r2SCAN+D4 run on tantalum niobium sulfide (Ta2NbS6) (space group No. 162) finished: shear modulus = 30 GPa, Young's modulus E = 73 GPa
r²SCAN run on Li2ZrWO6 (space group R3), (10-14) surface finished: adsorption energy for NH3 bound to a cationic metal or metalloid centre = -1.74 eV
HSE06 run on Cu5SiO4 (space group No. 14) finished: calculated direct band gap = 1.82 eV, density = 5.87 g/cm³, E_compound − E_competing phases = 171 meV/atom
vdW-DF-cx run on calcium bismuth telluride (CaBi2Te4) (space group No. 166) finished: heat of formation = -0.62 eV atom⁻¹
DD-r2SCANH with spin-orbit coupling run on monoclinic Ag3VO4 finished: calculated band gap Eg = 2.32 eV
r2SCAN+rVV10 run on La16MgCu15Sb32 (space group I-42m) finished: compression modulus = 72 GPa
the study of a defect (r2SCAN, against HSE06's band edges) run on MgAl2GeN4 (space group No. 121), iron in an interstitial position (Fe(i)) finished: defect formation energy E_f (EF at midgap, most favorable chemical potentials) = 5.16 eV, interstitial formation energy at mid-gap (elemental reference) = 5.07 eV
r2SCAN+rVV10 run on intermetallic Co2NbGa(211) (space group No. 225) finished: surface energy γ = 3.04 J/m^2
r²SCAN run on manganese chloride (MnCl2) (space group No. 164), (0001) surface plane finished: IP = 6.98 eV
r²SCAN run on intermetallic YMg10Ag2(110) (space group No. 69) finished: work function Φ = 3.64 eV
r2SCAN+rVV10 run on intermetallic ZnSnBi2(111) (space group No. 122) finished: surface energy γ = 0.57 J/m^2
r2SCAN+U run on magnesium nickel oxide (MgNiO2) (space group No. 141) finished: compression modulus = 189 GPa